Calculated properties

DFT (LDA) gives In3GaSe3S [#156] (+1% (0001) biaxial strain) an E_strained − E_unstrained of 1.427 meV/atom and an average in-plane stress (tensile positive) of 0.922 GPa. MACE-MPA-0 (machine-learned potential) gives Ca2Ni6P5 [I4/mmm] (-3% uniaxial strain along [001]) an E_strained − E_unstrained of 6.006 meV/atom and a σ_uniaxial (tensile > 0) of -4.686 GPa. MACE-MPA-0 (machine-learned potential) gives GaPb3 [P63/mmc] (+1% biaxial strain in the (0001) plane) an E_strained − E_unstrained of 0.854 meV/atom and an average in-plane stress (tensile positive) of 0.458 GPa. RPBE predicts that PbZrO3 [Amm2] (+3% biaxial strain in the (100) plane, other dimensions held) has an E_strained − E_unstrained of 13.84 meV/atom and an average in-plane stress (tensile positive) of 4.674 GPa. CHGNet 0.3.0 (machine-learned potential) gives hexagonal GeO2 (+1.5% (11-20) biaxial strain) an E_strained − E_unstrained of 1.350 meV/atom and an average in-plane stress (tensile positive) of 1.030 GPa. PET-OMat-S (machine-learned potential) gives hafnium zirconium nitride (Hf2Zr5N7) [#12] ((010) plane strained biaxially by +2.4%, remaining dimensions unchanged) an E_strained − E_unstrained of 22.48 meV/atom and an average in-plane stress (tensile positive) of 12.02 GPa. r2SCAN+rVV10 predicts that Sb3AsSe3 [#160] (uniaxially strained by -1.2% along [1-100]) has an E_strained − E_unstrained of 0.328 meV/atom and a σ_uniaxial (tensile > 0) of -0.265 GPa. DFT (PBE) gives the Mg-Au-Al compound MgAu2Al [#194] (uniaxially strained by -3% along [0001]) (remark: doubtful) an E_strained − E_unstrained of 8.228 meV/atom. MACE-MPA-0 (machine-learned potential) predicts that the Ir-Co-Al compound IrCoAl4 [#65] (uniaxially strained by +0.75% along [100]) has an E_strained − E_unstrained of 0.798 meV/atom and a σ_uniaxial (tensile > 0) of 2.136 GPa. AM05 predicts that SiGe [#51] (-3% (010) biaxial strain) has an E_strained − E_unstrained of 22.31 meV/atom and an average in-plane stress (tensile positive) of -5.498 GPa. PET-OMat-S+D3(BJ) (machine-learned potential) predicts that strontium hafnium titanium oxide (Sr2HfTiO6) [#38] (+1.5% (001) biaxial strain) has an E_strained − E_unstrained of 5.643 meV/atom and an average in-plane stress (tensile positive) of 4.480 GPa. DFT (r2SCAN) gives indium gallium antimonide (InGa2Sb3) [#119] ((100) plane strained biaxially by +2.4%, remaining dimensions unchanged) an E_strained − E_unstrained of 11.73 meV/atom and an average in-plane stress (tensile positive) of 2.502 GPa.